Simulation summary

Compound	Case	Theory	min. d(H···O), H-bond with surface O-H as the donor [Å]	Largest change in C-O bond length on adsorption [Å]	Largest change in Si-O bond length on adsorption [Å]
SiPh(OMe)3 adsorbed on α-cristobalite SiO2(101) with 4.9 single silanols per nm²	adsorbed without dissociation, 0.61/nm²	r2SCAN+rVV10	1.73	0.018	0.010